Calculated properties

[r2SCAN] Ag5 Sn1 Y6 (space group Immm, #71), Mössbauer hyperfine parameters of 119Sn: isomeric shift of Sn referred to CaSnO₃ or SnO₂ = 1.85 mm/s, Sn quadrupole splitting = -0.17 mm/s, EFG Vzz (Sn) = 2.09 ×10²¹ V/m², Sn-site field-gradient asymmetry parameter = 0.02